Crystal; Space group; measured; Theory; Energy of formation [eV/atom]
ZnO2; Pa-3; formation enthalpy = -300 kJ/mol; r²SCANh; -0.90